Al7Sr6O16F (I-42d), (110) surface plane, outermost layer O (out of AlO), subsurface half a plane of Al2O4, Al, O, SrO2, Al (out of AlO) and Sr
functional: r2SCAN
offset of occupied surface levels above the VB edge: 1.12 eV
azimuthally averaged tensile surface stress: 1.4 N/m